{"compound": "defect chalcopyrite ZnIn2Se4", "system": "neutral missing In atom (site 1 of 2), 35-atom cell, from the pure elements", "method": "PBEsol", "formation energy E_f [eV]": 3.82}